1. Ni₆Pt₅PdRu₂Mn₂ (space group Fmm2, no. 42): PET-OMat-S (machine-learned potential) shear modulus (Hill average) 81.68 GPa, Young's modulus (Hill average) 212.1 GPa, Poisson's ratio (Hill average) 0.298, longitudinal speed of sound in a polycrystal 4.588 km/s, transverse speed of sound in a polycrystal 2.459 km/s, elastic Debye temperature 344.1 K
2. Pb2SnCdTe4 (space group C2/m): SevenNet-l3i5 (machine-learned potential) shear modulus (Hill average) 18.04 GPa, Young's modulus (Hill average) 46.96 GPa, Poisson's ratio (Hill average) 0.302, longitudinal speed of sound in a polycrystal 2.956 km/s, transverse speed of sound in a polycrystal 1.575 km/s, elastic Debye temperature 163.3 K
3. Ni3Pt4Cu (space group P4/mmm): EAM (force field) shear modulus (Hill average) 56.33 GPa, Young's modulus (Hill average) 155.1 GPa, elastic constant C11 296.6 GPa, elastic constant C12 150.2 GPa, elastic constant C13 191.1 GPa, elastic constant C33 234.7 GPa
4. PbVO3 (space group P21/m): DFT-r2SCAN shear modulus (Hill average) 35.89 GPa, Young's modulus (Hill average) 87.69 GPa, largest spin moment on one atom 0.794 μB, Poisson's ratio (Hill average) 0.222, longitudinal speed of sound in a polycrystal 3.827 km/s, transverse speed of sound in a polycrystal 2.288 km/s